Q: What does r²SCAN give for interstitially incorporated O close to where the Al<sub>2</sub>O<sub>3</sub> film meets the 4H-SiC(0001) substrate (0.4 Å into the amorphous Al2O3 from interface 2, the C face, (000-1), of 4H-SiC against Al2O3, bonded to 1 C + 2 Si at charge +2, bonded to 1 Al + 1 C at charge -2) (remark: one site in one model; a metastable level in HSE06; its depth differs with its charge; the same calculation in HSE06 missed its lab check)?
A: The +2/+1 CTL referenced to the 4H-SiC VBM is 0.27 eV.